DFT results

KYBe4N4 (space group I4/mcm), temperature: 1600 by PET-MAD → difference between the highest and lowest coefficients of linear thermal expansion along the lattice axes over 300–1600 K, from molecular dynamics with a universal machine-learning interatomic potential 31.6 ×10⁻⁶ K⁻¹